At the r²SCAN+rVV10 level, Pt2S3 in R-3m shows an intraband plasma frequency of 2.74 eV, a Fermi velocity vF (rms) of 4.98 ×10⁵ m/s, a product of electrical resistivity ρ and carrier mean free path λ of 33.3 ×10⁻¹⁶ Ω m², a smallest intraband plasma frequency of 0.64 eV, a maximum plasma frequency of 3.32 eV and a product of resistivity and electron mean free path along the most favourable axis of 22.7 ×10⁻¹⁶ Ω m². According to r²SCAN+U, CaEu3V4O12 in Pm has an intraband plasma frequency of 0.56 eV, a Fermi velocity vF (rms) of 0.41 ×10⁵ m/s, a product of electrical resistivity ρ and carrier mean free path λ of 82.0 ×10⁻¹⁶ Ω m², a smallest intraband plasma frequency of 0.12 eV, a maximum plasma frequency of 0.77 eV and a product of resistivity and electron mean free path along the most favourable axis of 49.2 ×10⁻¹⁶ Ω m².